Compound & Symmetry & System & Method & Remark & m$_e$* [m0] & experiment \\
\hline
rock-salt SrO & - & +0.5% isotropic strain within the (111) plane & PBEsol+D3(BJ) & - & 0.50 & unstrained SrO (Fm-3m): electron mass 0.77 m_e (polaron, Hall mobility) \\
orthorhombic ordered Mg$_{0.25}$Zn$_{0.75}$F$_2$ & Immm & - & PBEsol & - & 0.46 & - \\
cubic potassium telluride (K$_2$Te) & Fm$\bar{3}$m & +1% isotropic strain within the (001) plane & LDA & - & 0.28 & - \\
trigonal calcium magnesium antimonide (CaMg$_2$Sb$_2$) & P$\bar{3}$m1 & - & r2SCAN & - & 0.31 & - \\
zinc-blende BP & F$\bar{4}$3m & - & RPBE+D3 & - & 0.31 & electron mass 0.67 m_e (zincblende, 300 K) \\
A-type La$_2$O$_3$ & - & -1.2% uniaxial strain parallel to [0001] & WC & - & 1.28 & - \\
zinc-blende InP & F$\bar{4}$3m & -1.5% isotropic strain within the (001) plane & RPBE & - & 0.04 & unstrained InP (F-43m): electron mass 0.08 m_e (300 K) \\
tetragonal ordered Cd$_{0.5}$Zn$_{0.5}$S & P$\bar{4}$m2 & - & LDA & - & 0.12 & - \\
tetragonal indium aluminum antimonide (InAl$_2$Sb$_3$) & I$\bar{4}$m2 & - & PBE & - & 0.04 & - \\
rutile GeO$_2$ & P4$_2$/mnm & - & r2SCAN+D3(BJ) & - & 0.26 & - \\
rhombohedral ordered Mg$_{0.5}$Zn$_{0.5}$Se & R3m & - & PBE & - & 0.13 & - \\
w-AlN & - & +3% uniaxial strain parallel to [1$\bar{1}$00] & WC & - & 0.29 & - \\
cristobalite-type BPO$_4$ & - & - & LDA & - & 0.66 & - \\
cubic GaP & - & biaxially strained by +1.6% in the (001) plane, cell otherwise fixed & revTPSS & - & 0.33 & GaP (F-43m): electron mass 0.25 m_e (n-type, cyclotron mass, B along [100], pulsed-field cyclotron resonance) \\
rhombohedral sodium indium selenide (NaInSe$_2$) & R$\bar{3}$m & - & rSCAN & - & 0.35 & - \\
macedonite (PbTiO$_3$) & - & - & vdW-DF2 & doubtful & 0.84 & - \\
monoclinic ordered NaInSe$_{1.5}$S$_{0.5}$ & Cm & - & PBEsol & doubtful & 0.35 & - \\
zinc-blende ZnS & F$\bar{4}$3m & +2% uniaxial strain parallel to [110] & PBE+D4+U & - & 0.19 & unstrained ZnS (cubic, F-43m): electron mass 0.34 m_e \\
omeiite (OsAs2) & Pnnm & - & PBE & doubtful & 0.30 & - \\
CO2 & I-42d & - & PBEsol & - & 1.04 & - \\
trigonal scandium silver selenide (ScAgSe$_2$) & P$\bar{3}$m1 & biaxially strained by +1.5% in the (0001) plane, cell otherwise fixed & LDA & - & 0.49 & - \\
B4 MgSe & - & biaxially strained by +2% in the (0001) plane, cell otherwise fixed & GLLB-SC & - & 0.24 & - \\
trigonal SrAlGeH & P3m1 & biaxially strained by +2% in the (0001) plane, cell otherwise fixed & PBE & - & 0.22 & - \\
rock-salt NaF & Fm-3m & - & PBE & - & 0.57 & - \\